trigonal Bi2Rb3Cl9 (P321) was studied in HSE06, where its computed VBM–CBM gap equals 4.0 eV.